First-principles data

crystal & symmetry & system & method & remark & result \\
\hline
MnNi$_{5}$Cu$_{6}$ & Immm & at 6 GPa & SOGGA11 & - & DOS near E$_{F}$ (about ±0.4 eV) 1.048 states/eV per atom; spin polarization near the Fermi level -10.73 %; highest spin magnetic moment among all atomic sites 3.240 μ_B \\
ZrMo$_{3}$V$_{2}$N$_{6}$ & P3m1 & - & r2SCAN & - & DOS near E$_{F}$ (about ±0.4 eV) 0.440 states/eV per atom \\
Sr$_{8}$InN$_{4}$ & R$\bar{3}$m & - & TM & doubtful: the average over energy may be far from the value at the Fermi level itself, and can even change the other way & DOS near E$_{F}$ (about ±0.4 eV) 0.449 states/eV per atom \\
TiSiGe & P2/c & -4.5% equibiaxial strain in (010), other strain components zero & optB88-vdW & - & DOS near E$_{F}$ (about ±0.4 eV) 0.366 states/eV per atom \\
Cu5Co7 & P3m1 & - & PBEsol+SOC & - & DOS near E$_{F}$ (about ±0.4 eV) 0.873 states/eV per atom; highest spin magnetic moment among all atomic sites 1.613 μ_B; maximum absolute local orbital moment 0.075 μ_B \\
Mg$_{3}$HfTi$_{2}$Ni$_{6}$ & Cmmm & - & HSE06 & - & DOS near E$_{F}$ (about ±0.4 eV) 0.511 states/eV per atom \\
Nb$_{4}$Ru$_{3}$PtSi$_{8}$ & I$\bar{4}$2m & with the lattice vectors of Nb$_{4}$Ni$_{3}$PtSi$_{8}$ & N12 & - & DOS near E$_{F}$ (about ±0.4 eV) 0.696 states/eV per atom \\
Ca$_{2}$LaIn$_{9}$ & I4/mmm & I4/mmm-ordered, unlike-pair fraction 67% & HSE06 & - & DOS near E$_{F}$ (about ±0.4 eV) 0.449 states/eV per atom \\
paramontroseite vanadium(IV) oxide & Pnma & ε$_{biax}$ = -1.6% in the (010) plane & r2SCAN & - & DOS near E$_{F}$ (about ±0.4 eV) 0.410 states/eV per atom; spin polarization near the Fermi level 99.90 %; highest spin magnetic moment among all atomic sites 0.837 μ_B; E$_{strain}$ 3.025 meV per atom; mean in-plane normal stress in the tension-positive convention -2.930 GPa \\
Y2AsSb & P63/mmc & - & PBEsol & - & DOS near E$_{F}$ (about ±0.4 eV) 0.261 states/eV per atom \\
Ti$_{3}$VS$_{3}$Se$_{5}$ & P3m1 & - & rev-vdW-DF2 & doubtful: the average over energy may be far from the value at the Fermi level itself, and can even change the other way & DOS near E$_{F}$ (about ±0.4 eV) 0.497 states/eV per atom \\
Ni$_{5}$Sn & R32 & ferromagnetic configuration & PBEsol & - & DOS near E$_{F}$ (about ±0.4 eV) 1.521 states/eV per atom; spin polarization near the Fermi level -3.55 %; highest spin magnetic moment among all atomic sites 0.058 μ_B \\
Pb$_{3}$ZrTiRuO$_{9}$ & Amm2 & - & WC & - & DOS near E$_{F}$ (about ±0.4 eV) 0.213 states/eV per atom; spin polarization near the Fermi level -37.06 %; highest spin magnetic moment among all atomic sites 1.256 μ_B \\
IrAlO$_{4}$ & I4$_{1}$md & - & HSEsol & - & DOS near E$_{F}$ (about ±0.4 eV) 0.166 states/eV per atom \\
Ba$_{3}$Cu$_{4}$Sb$_{4}$ & C2/m & - & r2SCAN & - & DOS near E$_{F}$ (about ±0.4 eV) 0.213 states/eV per atom \\
Sr$_{3}$Ag$_{2}$Zn$_{2}$P$_{4}$ & P$\bar{3}$m1 & - & LDA & - & DOS near E$_{F}$ (about ±0.4 eV) 0.114 states/eV per atom \\
Ba2MnPtN & P4/mmm & at 4 GPa & LDA & doubtful: the average over energy may be far from the value at the Fermi level itself, and can even change the other way & DOS near E$_{F}$ (about ±0.4 eV) 0.542 states/eV per atom \\
AgCuZnSnTe$_{4}$ & Ama2 & - & EV93 & - & DOS near E$_{F}$ (about ±0.4 eV) 0.262 states/eV per atom \\
TaSeS & R3m & R3m-ordered, unlike-pair fraction 30% & rev-vdW-DF2 & - & DOS near E$_{F}$ (about ±0.4 eV) 0.652 states/eV per atom; relative energy taking the R3m atomic ordering with 15% unlike-species pairs as zero -1.511 meV per atom \\
PdPt$_{3}$Se$_{8}$ & R$\bar{3}$ & - & v2-sregTM & - & DOS near E$_{F}$ (about ±0.4 eV) 0.630 states/eV per atom \\
Y$_{12}$AlSn$_{3}$ & P4/mmm & sheared by +1.12% between the [110] and [001] axes & r2SCAN & - & DOS near E$_{F}$ (about ±0.4 eV) 1.272 states/eV per atom; E$_{strain}$ 0.370 meV per atom; shearing stress 0.372 GPa \\
Nb$_{3}$Co$_{8}$Pt & P3m1 & at 6 GPa & PBEsol & - & DOS near E$_{F}$ (about ±0.4 eV) 1.282 states/eV per atom; spin polarization near the Fermi level -5.90 %; highest spin magnetic moment among all atomic sites 0.573 μ_B \\
niobium(IV) telluride & P6$_{3}$/mmc & - & LDA (VWN) & - & DOS near E$_{F}$ (about ±0.4 eV) 0.665 states/eV per atom \\
Mn$_{3}$Cd$_{11}$ & C2/m & - & PBEsol & - & DOS near E$_{F}$ (about ±0.4 eV) 0.575 states/eV per atom; spin polarization near the Fermi level -49.73 %; highest spin magnetic moment among all atomic sites 3.629 μ_B \\